Simulation summary

We ran PBE on AlIn₂P₃ (P-3m1) and found that its heat of formation is -0.09 eV/atom.
We ran PBE on Pd₂CaAs₂ (I4/mmm) and found that its heat of formation is -0.73 eV/atom.
We ran LDA on SnInAg (P3m1) and found that its heat of formation is 0.06 eV/atom.
When ordered Sn₀.₁Si₀.₄Ge₀.₅ (Cm) is calculated with PBE+rVV10L (remark: doubtful: it includes the strain energy of another functional's geometry), the heat of formation is 0.06 eV/atom.
We ran vdW-DF-C09 on Zr4Pb4C5Ge3 (P3m1) (remark: doubtful: it includes the strain energy of another functional's geometry) and found that its heat of formation is 0.63 eV/atom.
We ran r2SCAN on NiTi₇Si₈ (Pm) and found that its heat of formation is -0.66 eV/atom.
When PbTlMg₁₀ (C2) is calculated with PET-MAD-S 1.6 (machine-learned potential), the heat of formation is -0.03 eV/atom.
We ran PW91 on Hf₄C₃N (Pm-3m) and found that its heat of formation is -1.27 eV/atom.
We ran MACE-MPA-0 (machine-learned potential) on PdTiGe2 (Pmm2) (remark: doubtful: it relaxed to a cell whose proportions differ from the given one's by over 8%) and found that its heat of formation is -0.43 eV/atom.
When Ca₄CCl₄ (I4/mmm) is calculated with PBEsol, the heat of formation is -1.56 eV/atom.
We ran PBE on TiMoC (P3m1) and found that its heat of formation is -0.49 eV/atom.
When Li₆CS (P-6m2) is calculated with SCAN, the heat of formation is -0.37 eV/atom.
We ran PET-OMat-S (machine-learned potential) on MgCd₅S₅Se (P31m) and found that its heat of formation is -0.76 eV/atom.
We ran MACE-MPA-0 (machine-learned potential) on HgPt (P4/mmm) and found that its heat of formation is 0.05 eV/atom.
We ran PBEsol on SnZrHf₂O₈ (P-42m) (remark: doubtful: it includes the strain energy of another functional's geometry) and found that its heat of formation is -3.06 eV/atom.
We ran rev-vdW-DF2 on ordered Hf₀.₇₅Zr₀.₂₅S₂ (P-3m1) (remark: doubtful: it includes the strain energy of another functional's geometry) and found that its heat of formation is -1.79 eV/atom.
When FeAgS₂O₈ (C2/m) is calculated with PBEsol, the heat of formation is -1.25 eV/atom.
We ran PET-OMat-S (machine-learned potential) on Hf₃Si₃N₈ (R3) and found that its heat of formation is -1.21 eV/atom.
We ran MACE-MPA-0 (machine-learned potential) on L12 Pd₃V and found that its heat of formation is -0.23 eV/atom.
When Pb₃GeSn₂ (Imm2) is calculated with PBEsol, the heat of formation is 0.23 eV/atom.
When WTaGe₂Si₂ (C2) is calculated with r2SCAN, the heat of formation is -0.07 eV/atom.
We ran MACE-MPA-0 (machine-learned potential) on Th₂AsO₂I (P4mm) and found that its heat of formation is -2.59 eV/atom.
When PdLa₂Si₆ (Amm2) is calculated with r2SCAN (remark: doubtful: it includes the strain energy of another functional's geometry), the heat of formation is -0.47 eV/atom.
We ran PBE on LiY2Zn8In (Pmmm) and found that its heat of formation is -0.27 eV/atom.